{"formula": "cubic Ba2HgSn", "sg": "Fm-3m", "xc": "GGA-PBE", "heat of formation [eV atom⁻¹]": -0.7}
{"formula": "Li2ZnHfO4", "sg": "I-4m2", "xc": "PBE0", "heat of formation [eV atom⁻¹]": -2.5}
{"formula": "KBF4", "sg": "P6222", "xc": "GGA-PBE", "heat of formation [eV atom⁻¹]": -3.0, "experiment": "KBF4 (orthorhombic, Pnma): formation enthalpy = -1886 kJ/mol"}
{"formula": "hexagonal SrNb3O6", "sg": "P6322", "case": "NM calculation", "xc": "r²SCAN", "heat of formation [eV atom⁻¹]": -2.8}